Li₂CdCoF₆ in R3
functional: r2SCAN+U
hole mass (in the ab plane): 49 m_e
hole mass (along c): 50 m_e

Li4CoRuO6 in C2
functional: r2SCAN+U
hole mass (along b): 5.2 m_e
hole mass (at 3° from a): 6.4 m_e
hole mass (at 3° from the normal to the ab plane): 25 m_e

BaCaGaF₇ in P2/c
functional: r2SCAN
hole mass (along a): 21 m_e
hole mass (along b): 31 m_e

YCu2ScTe4 in P2/m
functional: r2SCAN+rVV10
hole mass (at 5° from the normal to the bc plane): 0.16 m_e
hole mass (along b): 0.85 m_e
hole mass (at 5° from c): 1.9 m_e

RbLiB₂Br₈ in R3̄
functional: r2SCAN+rVV10
hole mass (in the ab plane): 5.4 m_e
hole mass (along c): 3.6 m_e

C₁₅H₁₃N₃ in P1̄
functional: r2SCAN+rVV10
hole mass (along [01−1]): 16 m_e

MnIn(BF₄)₂ in P3̄m1
functional: r2SCAN+U
hole mass (in the ab plane): 7.6 m_e
hole mass (along c): 0.12 m_e

C₅H₁₆N₂O₁₁S₂U in P1̄
functional: r2SCAN+rVV10
hole mass (at 3° from [11−1]): 12 m_e
hole mass (at 20° from [1−11]): 32 m_e

Cs5AtCl4 in I4/m
functional: r2SCAN+rVV10
hole mass (along c): 0.37 m_e

Ti₉SnO₂₀ in C2/m
functional: r2SCAN
hole mass (along b): 1.7 m_e
hole mass (at 25° from [10−1]): 1.8 m_e
hole mass (at 9° from [101]): 2.5 m_e

BaSn₂S₅ in Pccn
functional: r2SCAN+rVV10
hole mass (along a): 2.2 m_e
hole mass (along c): 2.6 m_e
hole mass (along b): 2.7 m_e

Sr7Pd4O15 in Pc
functional: r2SCAN
hole mass (along c): 2.9 m_e
hole mass (normal to the bc plane): 34 m_e

NaLaOsO₆ in P312
functional: r2SCAN
hole mass (in the ab plane): 20 m_e
hole mass (along c): 2.6 m_e

C32H26CuN8O10 in P-1
functional: r2SCAN+rVV10
hole mass (along b): 29 m_e

K2CdNpSe4 in P2/m
functional: r2SCAN+rVV10
hole mass (along b): 0.42 m_e
hole mass (at 4° from the normal to the bc plane): 5.5 m_e
hole mass (at 4° from c): 13 m_e

NaYAs₂O₇ in C2
functional: r2SCAN
hole mass (along b): 3.0 m_e
hole mass (at 22° from the normal to the ab plane): 4.7 m_e
hole mass (at 9° from [10−1]): 8.6 m_e

Cr₅(PO₄)₄ in P1̄
functional: r2SCAN+U
hole mass (at 7° from the normal to the bc plane): 43 m_e

Ni₅CoBr₁₂ in C2/m
functional: r2SCAN+U+rVV10
hole mass (along a): 1.6 m_e
hole mass (along b): 1.6 m_e

Ag₂Mn₃Cl₈ in R3̄m
functional: r2SCAN+U
hole mass (in the ab plane): 4.4 m_e
hole mass (along c): 3.4 m_e

NaAuF₆ in R3̄
functional: r2SCAN
hole mass (in the ab plane): 5.5 m_e
hole mass (along c): 4.4 m_e

LiTlCe₂S₄ in Cmcm
functional: r2SCAN+rVV10
hole mass (along b): 29 m_e

Ba₄SbTe₂I in P2/m
functional: r2SCAN+rVV10
hole mass (along b): 0.26 m_e
hole mass (at 2° from [101]): 0.87 m_e
hole mass (at 2° from [10−1]): 3.2 m_e

TlBaSrYCu₂O₇ in Pm
functional: r2SCAN
hole mass (along a): 0.43 m_e
hole mass (along b): 0.43 m_e

Ta4Co5As5 in I-4
functional: r2SCAN
hole mass (in the ab plane): 11 m_e
hole mass (along c): 3.1 m_e

YAgW₂O₈ in P1̄
functional: r2SCAN
hole mass (at 25° from [10−1]): 0.88 m_e
hole mass (at 18° from [1−10]): 1.7 m_e
hole mass (at 10° from [111]): 5.0 m_e

Pb₂CrO₄(TeO₃) in P2₁/c
functional: r2SCAN
hole mass (at 10° from a): 0.88 m_e
hole mass (at 10° from the normal to the ab plane): 2.5 m_e
hole mass (along b): 3.2 m_e

CaAl₄O₇ in C2/c
functional: r2SCAN
hole mass (at 2° from c): 0.73 m_e
hole mass (at 2° from the normal to the bc plane): 24 m_e
hole mass (along b): 49 m_e

TmWO₄Cl in P1̄
functional: r2SCAN
hole mass (along c): 0.67 m_e
hole mass (at 14° from a): 15 m_e

K2HgCdBr6 in R3
functional: r2SCAN+rVV10
hole mass (in the ab plane): 1.1 m_e
hole mass (along c): 0.80 m_e

Rb₂SiSe₂S in C2/m
functional: r2SCAN+rVV10
hole mass (along b): 2.0 m_e
hole mass (at 12° from the normal to the ab plane): 3.4 m_e
hole mass (at 12° from a): 9.0 m_e

LiCa₂BiSe₄ in P2/m
functional: r2SCAN+rVV10
hole mass (along b): 0.65 m_e
hole mass (at 6° from [101]): 0.79 m_e
hole mass (at 6° from [10−1]): 1.8 m_e

BaCuBe2F8 in C2/m
functional: r2SCAN
hole mass (along b): 5.8 m_e
hole mass (along c): 44 m_e